Computed values

* CaCdF4 in P4/mmm, point defect Y_Cd, on 1 of 4 sublattice sites: WC (remark: doubtful) net spin moment of the cell 0.224 μB, largest spin moment on one atom 0.050 μB
* InBP2 in P3m1: MACE-MPA-0 (machine-learned potential) volume 18.3 Å³/atom
* akimotoite (MgSiO3) in R-3, (0001) surface, 4.6 Å film: PBEsol+D3 electron affinity 1.03 eV
* MgO2Zn in Cm, (0 1 0) surface, d_slab = 6.5 Å: DFT-LDA surface energy 1.44 J/m2